{"compound": "Bi2CN2O2", "space_group": "P63/mmc", "method": "r²SCAN", "single-crystal elastic constant C13 [GPa]": 89.19, "single-crystal elastic constant C33 [GPa]": 178.9, "single-crystal elastic constant C44 [GPa]": 13.72, "Hill-averaged Poisson ratio": 0.396, "longitudinal wave velocity of the polycrystalline aggregate [km/s]": 4.323, "S-wave velocity of the polycrystalline material [km/s]": 1.791}
{"compound": "CuEu", "space_group": "P6₃/mmc", "method": "r²SCAN", "single-crystal elastic constant C13 [GPa]": 12.40, "single-crystal elastic constant C33 [GPa]": 34.95, "single-crystal elastic constant C44 [GPa]": 11.11, "largest atomic spin magnetic moment [Bohr magnetons]": 6.996, "Hill-averaged Poisson ratio": 0.281, "longitudinal wave velocity of the polycrystalline aggregate [km/s]": 2.665}
{"compound": "TiSHI", "space_group": "R3m", "method": "rVV10", "single-crystal elastic constant C13 [GPa]": 11.90, "single-crystal elastic constant C33 [GPa]": 55.75, "single-crystal elastic constant C44 [GPa]": 8.59, "median optical excitation energy [eV]": 3.067, "Hill-averaged Poisson ratio": 0.284}
{"compound": "HgK₂Rb₂P₂", "space_group": "R-3m", "method": "PBEsol", "single-crystal elastic constant C13 [GPa]": 6.99, "single-crystal elastic constant C33 [GPa]": 41.39, "single-crystal elastic constant C44 [GPa]": 5.84, "Hill-averaged Poisson ratio": 0.286, "longitudinal wave velocity of the polycrystalline aggregate [km/s]": 2.899, "S-wave velocity of the polycrystalline material [km/s]": 1.588}